Within RPBE, a single Mo atom adsorbed on a pseudomorphic Cu bilayer on Co(0001) (remark: the same calculation in r2SCAN+rVV10 missed its lab check on metal adatoms; the added element's arrangement is assumed) is found to have an energy of adsorption from the free atom (negative for stable adsorption) of -2.070 eV.
A Zn atom (with a share of the trapped electrons; neighbours O at 1.97, 2.02 and 2.22 Å; nearest metal Ga at 2.44 Å; 2.02 Å from the defect) at an O vacancy holding one H (charge -1; as H on metal; the missing O was bonded to 3 Ga; nearest metals Ga at 1.4 Å, Zn at 2.0 Å, Ga at 2.3 Å, Zn at 3.0 Å and Ga at 3.2 Å) in amorphous phase of In-Ga-Zn-O with 1:2:1 cation stoichiometry was studied in r2SCAN ΔSCF (remark: not checked against measurements; a learned potential made the glass; metals trap two of the electrons, and in HSE06 such forms are almost never as stable as charge +1; without the cell's charged background, about 0.2 eV higher per unit of positive charge), where its Zn 2p core-level shift (CLS) from the mean Zn binding energy in the pristine film equals 0.10 eV.
Within CCSD(T)//ωB97X-D3(BJ), the gas-phase protolysis CuI + HCOOH → Cu(HCOO) + HI (remark: the same calculation in ωB97M-V missed its lab check on transition metals' reaction enthalpies) is found to have a ΔH$_{rxn}$ at 298 K of 77.8 kJ mol⁻¹.
Within PBEsol, Hf$_{0.5}$Zr$_{0.5}$O$_{2}$ in the tetragonal P42/nmc phase with 6.25% silicon substitution on the cation sublattice (clamped to the polar phase's (111) plane at +1% biaxial strain, in its own lowest orientation, one quasi-random Hf15Zr15Si2O64 cell) (remark: the same calculation in r2SCAN+rVV10 missed its lab check; the tetragonal cell is distorted, and is tetragonal only on average) is found to have a mean strain-clamped static permittivity, electronic plus ionic of 32.8, a static relative permittivity perpendicular to the film plane, strain held fixed, 4-fold axis inclined about 55° to the normal of 36.4, a smallest principal static relative permittivity, strain-clamped of 23.9, an intermediate principal low-frequency dielectric constant at constant strain, ionic plus electronic of 35.2 and a highest principal static k value at fixed strain of 39.2.
Within LC-ωPBE-D3(BJ)/SMD//B3LYP-D4 with no outer waters, the aqueous conversion of [Hf(C6H5O7)(OH)2(H2O)2]⁻ (capped octahedral, singlet, ligand bound by 1 alcohol O and 2 carboxyl O, protonated at carboxyl O) to [Hf(C6H5O7)(OH)2(H2O)]⁻ (octahedral, singlet, ligand bound by 1 alcohol OH and 2 carboxyl O, protonated at coordinated alcohol O) (balanced by liquid water; ligand, in any protonation state: citrate) (remark: not checked against measurements) is found to have a change in standard Gibbs free energy at 25 °C of -8.3 kJ mol⁻¹.
Bi on Mo's site in 2H-MoS2 in P63/mmc was studied in DD-RSH-CAM (remark: this method missed its lab check on levels), where its zero-phonon line energy E$_{ZPL}$ for capture of an electron by the defect with charge 0 equals 0.98 eV, its reorganization energy for electron capture by the q = 0 defect equals 0.03 eV, its photoluminescence peak energy for radiative recombination of a conduction-band electron with the defect in charge state 0 equals 0.95 eV and its emission bandwidth at 300 K for electron capture by a center of charge 0 equals 0.09 eV.
Within r2SCAN, HfO$_{2}$ with the monoclinic P21/c structure and 12.5% cationic substitution by C (stress-free, one quasi-random Hf28C4O64 cell) (remark: not checked against measurements) is found to have a shortest pseudocubic lattice parameter of 5.116 Å, an intermediate pseudo-cubic cell parameter of 5.145 Å and a pseudocubic long-axis length of 5.352 Å.
A missing hafnium atom in monoclinic HfO$_{2}$ in P2$_{1}$/c (charge -1, spin 1/2, about C1 symmetry, nucleus: Hf with 7 O at 2.05 to 2.24 Å, 5.77 Å from the atom with the most spin) was studied in r2SCAN on HSE06 geometries (remark: the state is in doubt; the isotropic part lacks core polarization), where its ¹⁷⁷Hf Fermi contact hyperfine interaction equals 1.38 MHz and its axial hyperfine constant b of hafnium-177 with A∥ = a + 2b equals 0.11 MHz.